Calculated properties

| compound | symmetry | system | method | magnetic moment on the Y atom [Bohr magnetons] | V_rel [Å^3] | nearest Y–Ta separation [Å] | nearest Y–Al separation [Å] |
|---|---|---|---|---|---|---|---|
| AlCTa2 | P63/mmc, hexagonal | point defect Y(Al) | r2SCAN meta-GGA | 0 | 12.3 | 2.94 | 3.08 |